Simulation summary

According to r²SCAN, MgNdSi2 [I41/amd] has an incompressibility of 78 GPa.
At the RPBE level, the (110) surface of Co2GaAl [Fm-3m] shows an Ead of C using RPBE of 1.82 eV.
At the r²SCAN+rVV10 level, ZnLiCsGeP4 [I-4] shows a calculated Eg of 1.98 eV.
At the r²SCAN+D4 level, Sc6AsTe7I7 [P321] shows a magnetic moment of 0.00 μB per atom.
At the r²SCAN level, a (114) slab of Fe2Mn8V9 [I4/mmm] shows a workfunction of 4.22 eV.
At the r²SCAN level, a (10-1) slab of SnSi9 [Cc] (remark: may be polar) shows a surface formation energy of 1.45 J/m2.
At the GGA-PBEsol level, V2TaGe2C2 [P-3m1] shows a shear modulus G of 82 GPa and an E of 216 GPa.
According to r²SCAN, CaSi2S5 [I-42d] has a calculated Eg of 2.84 eV.
According to r²SCAN, against HSE06's band edges, the H interstitial (H_i) in hexagonal GaErO3 (remark: 4f levels left out) has a depth of the donor charge transition level from the CBM of 0.95 eV, an acceptor CTL w.r.t. VBM of 3.78 eV, an energy separation between the deepest defect level and the nearest band edge of 0.95 eV and a ΔE_form(H_i, q = +1, EF = E_VBM) for a H2 gas reservoir of -1.93 eV.
According to r²SCAN, Bi2MgCd2Br12 [P-31m] has a magnetic moment of 0.00 μB per atom.
At the r²SCAN+rVV10 level, a neutral Te monovacancy (VTe) in PbSrTe2 [P4/mmm] shows a change in net magnetic moment per vacancy of 0.00 μ_B.
At the r²SCAN level, a (001) slab of ZnMg2O3 [Immm] shows a surface formation energy of 1.01 J/m2.
According to HSEsol, Cu7K40AsO16Se8 [Imm2] has a calculated fundamental gap including spin–orbit effects of 1.01 eV, a D_calc of 2.59 g/cm³ and an energy above the convex hull of competing phases of 22 meV atom⁻¹.
At the r²SCAN level, Al14Ir19Si28 [I4/mmm] shows a volume of 15.0 Å^3/atom.
According to r²SCAN, MoNb2Ge2 [P4/mbm] has a D_calc of 8.74 g/cm³, an energy above the convex hull of competing phases of 86 meV atom⁻¹, an energy of cohesion of 5.57 eV per atom and a Fermi-level density of states of 0.55 per eV per atom.
At the r²SCAN level, Zr2HfO6 [Pbca] shows a shear modulus G of 99 GPa and an E of 257 GPa.